Calculated properties

1. PtCaBaO₃ (C2/m): MACE-MPA-0 (machine-learned potential) ΔH_f -2.12 eV per atom
2. Cu₅Ir (R32): HSE06 (remark: doubtful: it includes the strain energy of another functional's geometry) ΔH_f 0.10 eV per atom
3. Au₄SnSiBi₄ (Pm): r²SCAN ΔH_f 0.08 eV per atom
4. Al₄NAs₂Sb (I4̄): vdW-DF3-opt2 ΔH_f -0.49 eV per atom